At the HSE06-D3(BJ)//r2SCAN+rVV10 with a CCSD(T) cluster correction level, the reaction CH3(g) + H* → CH4(g) (abstraction by a radical) at a surface Si atom on Si(110) with hydrogen termination (1.25 nm² cell) (remark: r2SCAN+rVV10 missed its lab check on barriers) shows a ΔE‡ relative to the adsorbed reactants of 0.17 eV, a ΔE‡ relative to separated reactants of 0.07 eV, a ΔE‡_rev (adsorbed products → TS) of 1.39 eV and an overall barrier for reaction and desorption, taken as the largest uphill energy difference from any earlier to any later state of 0.17 eV.
According to r²SCAN, an O atom (bonded to 2 In and 2 Ga; 2.88 Å from the defect) at an O vacancy holding one H (charge -1; as H on metal; the missing O was bonded to 1 In and 2 Ga; nearest metals Ga at 1.9 Å, In at 2.0 Å, Ga at 2.4 Å, Ga at 3.4 Å and Ga at 3.6 Å) in amorphous indium-gallium oxide (1:5 In:Ga) (remark: such values missed their lab check; a learned potential made the glass; metals trap two of the electrons, and in HSE06 such forms are almost never as stable as charge +1) has a ¹⁷O quadrupole coupling constant (C_Q) of -2.59 MHz and an asymmetry parameter η of the electric field gradient tensor of 0.57.
According to r²SCAN, an O atom (bonded to 2 Ga and 1 Zn; to 2 Ga and 2 Zn without the defect; 2.65 Å from the defect) at an O vacancy holding one H (charge +1; as H on metal; the missing O was bonded to 2 Ga and 1 Zn; nearest metals Ga at 1.7 Å, Ga at 1.8 Å, Zn at 3.4 Å, Ga at 3.9 Å and In at 3.9 Å) in amorphous InGaZnO4 of low density (5.24 g/cm³) (remark: such values missed their lab check; a learned potential made the glass) has a ¹⁷O quadrupole coupling constant (C_Q) of -4.02 MHz and an asymmetry parameter η of the electric field gradient tensor of 0.78.
At the ωB97X-D3(BJ) level, the gas-phase reaction Hf(MeCp)2(CH3)2 + cyclo[OSiH2OSiH2] → Hf(OSiH2OSiH2CH3)(MeCp)2(CH3) (second reactant: a molecular model of a siloxane ring of two Si; surface modeled: silica) shows a r(Si-O) for the reacting bond of reactant 2 of 1.68 Å, a Si–O Mayer bond order in the second reactant (reacting bond) of 1.06 and a net atomic charge of the reacting Si in reactant 2 by Hirshfeld partitioning of 0.5 e.
According to r2SCAN + T-matrix and Boltzmann transport, hafnium-site aluminum in baddeleyite-type hafnium oxide (charge -1, no free-carrier scattering, averaged over directions) (remark: this method missed its lab check on dopants that give free carriers; the defect's scattering is probably a little low; the host's anharmonic force constants fit less well than usual) has a n_defect for a 10% reduction in κ_L at room temperature of 6.3e+19 cm⁻³ and a n_defect for a 50% reduction in κ_L at room temperature of 9.6e+20 cm⁻³.
According to r2SCAN+rVV10, a Cl atom (in Cl3HOTa; bonded to Ta; Cl-Ta 2.26 Å) of the adsorbed product of the step O-TaCl4* + H2O → O-TaCl3(OH)* + HCl (earlier: TaCl5 binds at O-H and loses Cl as HCl) on OH-terminated α-cristobalite SiO₂(101) bearing 4.9 single Si–OH groups per square nanometer (coverage 0.61 per nm²) (remark: the product may have lower forms) has a vertical position with respect to the top non-H surface atom prior to adsorption of 2.7 Å.
According to optB88-vdW//r2SCAN+rVV10, tricarbonyl(trimethylenemethane)ruthenium adsorbed on a full inhibitor layer of HCOOH (bound by HCOOH → CHO2* + ½ H2; 7.6 per nm²), less one molecule per cell, on Ru (0001), bare (1.57 nm² cell) (remark: not checked against measurements; the inhibitors move aside, over an unknown barrier) has a non-dissociative adsorption energy (negative if bound) of -0.78 eV.
At the a mean-field microkinetic model on r2SCAN+rVV10//rev-vdW-DF2 (worse than guessing on published processes) level, thermal ALD of NiSi on Ni/Si-terminated NiSi(111) from NiCp2, then Si3H8 (doses: 10 Pa for 2 s then 100 Pa for 10 s, with 5 s purges) (remark: this model missed its lab check; the model has no sink for the precursor's carbon, so any that stays limits growth; no growth of NiSi, with solid SiC favoured; that may be false, as this functional puts deposition too far uphill) shows a net Ni atom uptake per ALD cycle at 100 °C of 0.00 atoms/nm², a net Si atom uptake per ALD cycle at 100 °C of 0.00 atoms/nm², a net Ni atom uptake per ALD cycle at 200 °C of 0.00 atoms/nm², a net Si atom uptake per ALD cycle at 200 °C of 0.00 atoms/nm², a net Ni atom uptake per ALD cycle at 400 °C of 0.00 atoms/nm² and a net Si atom uptake per ALD cycle at 400 °C of 0.00 atoms/nm².
At the r²SCAN level, an O atom (bonded to 3 Ga; 3.06 Å from the defect) at an O vacancy holding two H (charge +2; as one H on metal and a hydroxyl; the missing O was bonded to 3 Ga; nearest metals Ga at 1.6 Å, Ga at 2.0 Å, Ga at 2.3 Å, Zn at 3.1 Å and Ga at 3.2 Å) in amorphous gallium-zinc oxide (2:1 Ga:Zn) (remark: not checked against measurements; a learned potential made the glass; without the cell's charged background, about 0.2 eV higher per unit of positive charge; with the core hole its sign may differ) shows an O 1s BE shift (initial state only) vs. mean O BE of the defect-free film of 0.64 eV and an initial-state ΔBE(O 1s) vs. the same atom without the defect of 0.21 eV.
According to B3LYP-D4/C-PCM with no outer waters, [Ru(OH)₃(H₂O)₃]⁰(aq) (octahedral, doublet) has a d(O–H) of the most positively charged hydrogen of 0.971 Å, a zero-point energy (ZPE) of 299.2 kJ mol⁻¹ and a CN of Ru of 6.
At the r²SCAN level, polar orthorhombic Hf₀.₅Zr₀.₅O₂ (space group Pca2_1) with 3.12% of the cations replaced by Al and 1.56% of the anions replaced by F (stress-free, one quasi-random Zr16Hf15AlO63F cell, uniform polarization reversal with oxygen crossing the cation planes, through Pbcm) (remark: not checked against measurements) shows a polarisation switching barrier of 155.3 meV per formula unit, a ΔE(reversed − initial), same dopant site occupancy of 1.1 meV per formula unit and a ½ΔP on switching, c-axis component of 70.8 μC/cm2.
At the DD-PBE0 on HSE06 geometries level, a complex of carbon-site nitrogen and carbon-site fluorine in 4H-silicon carbide (4H polytype, charge -1, spin 1/2, on the hexagonal site of C and the quasi-cubic site of C, about C1 symmetry, nucleus: C with 4 Si at 1.87 to 1.93 Å, 4.71 Å from the atom with the most spin) shows an A_iso(¹³C) of 36.0 MHz, a dipolar part of the ¹³C hyperfine interaction, (A∥ − A_iso)/2 of 3.62 MHz and an integrated spin magnetization in the atom's Voronoi volume of 0.046 electrons.
According to r2SCAN-D4//ωB97X-D3(BJ), the dissociative attachment of a free electron to MoBr₂(CO)₂ (gas phase, products MoBr(CO)₂⁻ and Br) (remark: not checked against measurements) has a reaction threshold energy from thermochemistry at 0 K of 1.07 eV.
At the r2SCAN+rVV10//rev-vdW-DF2 level, the reaction CH2CHCHC* → CHCHCHC* + H* on Ir(211) (remark: the same calculation in rev-vdW-DF2 missed its lab check) shows a forward activation barrier from the adsorbed reactant of 0.39 eV.
According to CCSD(T)//ωB97X-D3(BJ), gaseous i-Si4H10 (name: isotetrasilane) (remark: not checked against measurements) has an adiabatic electron affinity (EA_a) of 0.01 eV and a vertical detachment energy of the anion of 1.12 eV.
At the ωB97M-V//r2SCAN+rVV10 level, the reaction N-H* + InMe3 → N-InMe2* + CH4 (first ligand exchange) on β-Si₃N₄(0001) with 6.0 surface NH₂ and 6.0 surface NH species per square nanometre (1.50 nm² cell) (remark: not checked against measurements) shows an adsorption energy before reaction, E(adsorbed) − E(separated) of -1.07 eV, an E(separated products) − E(separated reactants) of -0.79 eV, an energy of the separated products relative to the separated reactants, at the best site found of -1.22 eV, an E(adsorbed products) − E(separated reactants), before desorption of -0.99 eV and a desorption energy of the volatile product of 0.21 eV.